1. NiAl (space group #221), compression ∥ [111], all other σ_ij = 0: r2SCAN (remark: past the first instability in r2SCAN) interatomic distance of the most elongated Ni-Al neighbor pair at 12% strain in compression 2.501 Å, interatomic distance of the most elongated Ni-Al neighbor pair at 14% strain in compression 2.505 Å, interatomic distance of the most elongated Ni-Al neighbor pair at 16% strain in compression 2.510 Å, interatomic distance of the most elongated Ni-Al neighbor pair at 18% strain in compression 2.517 Å, interatomic distance of the most elongated Ni-Al neighbor pair at 20% strain in compression 2.525 Å, interatomic distance of the most elongated Ni-Al neighbor pair at 22% strain in compression 2.532 Å